Computed values

According to HSE06-D3(BJ)//r2SCAN+rVV10, the etch step (*Si)GeBr3 + H2O(g) → *SiH + GeBr3(OH)(g) (H2O breaking the last Ge-Si back bond) on Si(111), with one H on each top Si atom (1.15 nm² cell) (remark: its k-points omit Γ, so the gap may be too wide) has a theoretical gap of the thin slab with its surface states (before the step) of 1.85 eV, a highest occupied level of the slab (before the step, relative to vacuum) of -5.91 eV, a lowest unoccupied level of the slab (before the step, relative to vacuum) of -4.06 eV, a theoretical gap of the thin slab with its surface states (at the transition state) of 1.03 eV, a theoretical gap of the thin slab with its surface states (after the step, with any gaseous product gone) of 1.85 eV and a highest occupied level of the slab (after the step, with any gaseous product gone, relative to vacuum) of -5.27 eV. According to HSE06-D3(BJ)//r2SCAN+rVV10, the etch step (*O)3SiF + MeOH(g) → (*O)2SiF(OCH3) + *OH (MeOH breaking the Si-O back bond) on hydroxylated (101) face of α-cristobalite (SiO2) bearing 4.9 Q³ silanols per nm² (lateral cell size: 1.63 nm²) has a theoretical gap of the thin slab with its surface states (before the step) of 7.75 eV, a highest occupied level of the slab (before the step, relative to vacuum) of -9.15 eV, a lowest unoccupied level of the slab (before the step, relative to vacuum) of -1.40 eV, a theoretical gap of the thin slab with its surface states (at the transition state) of 7.64 eV and a theoretical gap of the thin slab with its surface states (with the products adsorbed) of 7.52 eV.